Simulation summary

MgCdSnGeO6 [R3, #146]
functional: DFT-PBEsol
density ρ: 6.397 g/cm^3
average nearest-neighbor distance: 1.973 Å
a: 5.257 Å
c-axis lattice parameter: 13.80 Å
avg. distance from Mg to its 6 NNs: 2.101 Å
avg. distance from Cd to its 6 NNs: 2.332 Å

HfZrS2Te2, sheet
functional: DFT-PBE
a: 3.806 Å
unit-cell parameter b: 6.583 Å
thickness between the outermost atoms: 3.255 Å

Ge2NBr, ultrathin sheet
functional: DFT-PBE
electron affinity χ: 4.26 eV

YScB2O6 [R-3, #148], neutral Y vacancy (V(Y)), 40-atom cell
functional: DFT-PBE
computed largest energy gap near the Fermi level: 4.140 eV
computed HOMO-LUMO energy gap ΔEHL: 0.000 eV

TaWGe2Si2 (1 0 0) surface [C2/m, #12], 12.3 Å film
functional: DFT-PBE
average nearest-neighbor distance: 2.643 Å
height difference between the highest and lowest nuclei in the film: 11.01 Å
minimum nearest-neighbour distance: 2.548 Å

CrMoCN (11-20) surface [P3m1, #156], 4.2 Å film
functional: DFT-PBE
remark: doubtful
near-Fermi-level density of states (DOS, window half-width ≈ 0.2 eV): 0.622 states/eV per atom

Sn2CGe [Cm, #8], substitutional B impurity at the Sn site (B(Sn)) (next to 1 C), 1 in 18
functional: DFT-PBE
a: 12.92 Å
unit-cell parameter b: 3.859 Å
c-axis lattice parameter: 11.43 Å
average distance from the impurity site to its closest neighbour: 1.562 Å
relative variation of the volume per atom: -3.974 %

t-hafnium dioxide (1 0 0) surface, 9.0 Å film
functional: DFT-PBEsol
electron affinity χ: 1.96 eV
observed: HfO2 (phase not stated): electron affinity = 2.7 eV

alpha-elemental gallium (0 0 1) surface, 9.3 Å film
functional: DFT-PBE
E_vac − EF: 4.10 eV
observed: Ga (Cmce): work function = 4.19 eV

Ti2CN [R-3m], (11-20) surface, 4.5 Å film
functional: DFT-PBE
E_vac − EF: 3.82 eV

Ga3As2Sb (11-20) surface [P3m1, #156], 8.3 Å film
functional: DFT-PBEsol
average nearest-neighbor distance: 2.484 Å
height difference between the highest and lowest nuclei in the film: 7.190 Å
minimum nearest-neighbour distance: 2.441 Å

GaAlAs2 [P3m1, #156], substitutional Sn impurity at the Al site (Sn(Al)), under -0.8% of biaxial strain in the (0001) plane, 1 in 9
functional: PET-OMAD-S (machine-learned potential)
energy of substitution: 0.94 eV

HfTiCo2Sb2 [R3m, #160]
functional: DFT-PBEsol
cell volume per atom: 17.2 A^3/atom

NbWGe2Si2 (1 0 0) surface [C2/m, #12], 4.1 Å film
functional: DFT-PBEsol
near-Fermi-level density of states (DOS, window half-width ≈ 0.2 eV): 0.875 states/eV per atom

Ge3Si5 [P1, #1], substitutional Al impurity at the Ge site (Al(Ge)) (site 1 of 3), 1 in 12
functional: DFT-PBE
a: 3.954 Å
unit-cell parameter b: 6.836 Å
c-axis lattice parameter: 6.822 Å
average of the 4 shortest interatomic distances from the doping site: 2.451 Å
relative variation of the volume per atom: 0.371 %

TiGeO4 [Cmmm], (010) surface, 16.3 Å film
functional: HSE03
computed E_gap: 2.34 eV

MgCd2ZnO4 [P3m1], Ga substituting for Cd (site 1 of 2), 1 in 8
functional: DFT-PBEsol
energy of substitution: -2.19 eV

B2 WMo (1 1 0) surface, 13.5 Å film
functional: DFT-PBE
E_vac − EF: 4.67 eV

TiMoW2Fe8 [P3m1, #156]
functional: EAM (force field)
compression modulus: 218 GPa

BaPd2PAs [Cm]
functional: DFT-PBEsol
near-Fermi-level density of states (DOS, window half-width ≈ 0.4 eV): 0.403 states/eV per atom

CdPb2Cl6 [P-31m, #162]
functional: HSE06@PBE
computed E_gap: 3.23 eV

MgHg4Te5 (1 0 0) surface [I-4m2, #119], 9.2 Å film
functional: DFT-PBEsol
computed E_gap: 0.78 eV

Bi4S3Te3 [Cm, #8]
functional: PET-MAD-S 1.6+D3(BJ) (machine-learned potential)
frequency of the lowest Γ-point optical mode (negative values denote imaginary frequencies): 31.00 cm^-1

MnSb (manganese monoantimonide) [P63/mmc, #194], (11-20) facet, 8.0 Å film
functional: WC
remark: doubtful: it includes the strain energy of another functional's geometry
surface energy σ: 1.13 J m-2